HSE06 hybrid DFT predicts that a nearest-neighbor Cu(i)–Si(Hf) pair in monoclinic HfO2 (charge 0, spin 1/2, about C1 symmetry, nucleus: O with 1 Si at 1.64 Å and 2 Hf at 2.10 to 2.17 Å, 3.36 Å from the atom with the most spin) has a spin-up minus spin-down p occupation in the atom's PAW sphere of 0.027 electrons.
rev-vdW-DF2 gives the band of the Si-O stretch of OH bonded to Si (the higher in wavenumber of 2 such; one mode per cell) at the reacting site after the step O-SiH3* + H2O → O-SiH2(OH)* + H2 (earlier: SiH3(NiPr2) binds at O-H and loses NiPr2 as HNiPr2) on α-cristobalite SiO2(101) with a single-silanol density of 4.9 nm⁻² (1.6 nm² supercell) (remark: the product may have lower forms) an average bond length for the stretching mode of 1.630 Å.